Computed values

tetragonal V<sub>4</sub>Si (#87) was studied in DFT (r2SCAN), where its heat of formation equals -0.3 eV atom⁻¹.

Within DFT (r2SCAN), AuScGeO5 (P212121) is found to have a heat of formation of -1.9 eV atom⁻¹.

CaFeNiP2 (I-4m2) was studied in DFT (r2SCAN), where its heat of formation equals -0.8 eV atom⁻¹.

Within DFT (r2SCAN), monoclinic TiNbNi<sub>2</sub> (#6) is found to have a heat of formation of -0.3 eV atom⁻¹.

Within r2SCAN+rVV10, Sc3BSe6 (P-6m2) is found to have a heat of formation of -1.2 eV atom⁻¹.

Within DFT (r2SCAN), Sn3Si (Im-3m) is found to have a heat of formation of 0.4 eV atom⁻¹.

Within DFT (r2SCAN), trigonal AlSbSiO<sub>6</sub> (#143) is found to have a heat of formation of -2.5 eV atom⁻¹.

Within r2SCAN+rVV10, tetragonal CoGeNS<sub>2</sub> (#123) is found to have a heat of formation of -0.2 eV atom⁻¹.

orthorhombic La<sub>2</sub>Cu<sub>2</sub>O<sub>5</sub> (#55) was studied in r2SCAN+U, where its heat of formation equals -2.5 eV atom⁻¹.

Within DFT (r2SCAN), monoclinic Sc<sub>3</sub>O<sub>5</sub> (#15) is found to have a heat of formation of -3.5 eV atom⁻¹.

Within DFT-PBEsol, tetragonal NiPd<sub>2</sub>Cd (#123) is found to have a heat of formation of -0.1 eV atom⁻¹.

Within vdW-DF3-opt2, Ge2Sb2Te2Se3 (P-3m1) is found to have a heat of formation of -0.2 eV atom⁻¹.

orthorhombic Ge<sub>2</sub>Bi<sub>5</sub> (#74) was studied in r2SCAN+rVV10, where its heat of formation equals 0.0 eV atom⁻¹.

Within r2SCAN+rVV10, monoclinic NiTiTe<sub>4</sub> (#10) is found to have a heat of formation of -0.4 eV atom⁻¹.

Within DFT (r2SCAN), LiBa4YIr2O12 (R-3m) is found to have a heat of formation of -2.4 eV atom⁻¹.

monoclinic Sr<sub>3</sub>Co<sub>2</sub>O<sub>6</sub> (#12) was studied in r2SCAN+U, where its heat of formation equals -2.3 eV atom⁻¹.